Simulation summary

formula & symmetry & theory & highest spin moment of any atom [μB] & max. abs. orbital moment on a single atom [μB] \\
\hline
MnZnCl$_{2}$ & #12 & PBEsol+SOC & 4.332 & 0.005 \\